Calculated properties

| Formula | Symmetry | Method | E<sub>f</sub> [eV atom⁻¹] | measured |
|---|---|---|---|---|
| ThSi | Pnma | PBE | -0.7 | formation enthalpy = -126 kJ/mol (298 K) |
| tetragonal lead tin fluoride | - | r2SCAN | -2.5 | - |